First-principles data

boron phosphide [R-3m]
functional: r²SCAN
α_e: 0.020
binding energy of the electron polaron: 1.6 meV
electron effective mass including polaronic renormalisation: 0.32 m_e
Fröhlich electron-phonon coupling parameter for holes: 0.015
polaron binding energy for holes: 1.3 meV
polaron effective mass m_p* (holes): 0.26 m_e

barium ruthenium iridium oxide (BaRuIrO6) [P312], T = 300 K
functional: r²SCAN
ω at 50% κ_ph accumulation (100 nm grains): 69 1/cm
ω at 90% κ_ph accumulation (100 nm grains): 264 1/cm

perovskite yttrium chromite
functional: r2SCAN+U and HSE06
optical permittivity ε_opt: 4.60
phonon contribution to the static permittivity: 11.3
refractive index: 2.14
Δn: 0.034
electronic zero-frequency reflectivity R(0): 0.132
electronic polarisability: 7.13 Å³ per formula unit

Zn2MnTeO6 [C2/c], at 600 K
functional: r2SCAN+U
ω at 50% κ_ph accumulation (100 nm grains): 62 1/cm
ω at 90% κ_ph accumulation (100 nm grains): 163 1/cm